First-principles data

r2SCAN on HSE06 geometries predicts that interstitial Si in β-Si3N4 (space group P63/m) (charge +3, spin 1/2, about Cs symmetry, nucleus: N with 4 Si at 1.81 to 1.90 Å, 4.07 Å from the atom with the most spin) (remark: in a test radical the isotropic part was over 25% off the all-electron value) has a ¹⁴N Fermi contact hyperfine constant of 1.21 MHz and a dipolar hyperfine coupling T of ¹⁴N (A∥ = A_iso + 2T) of 0.24 MHz.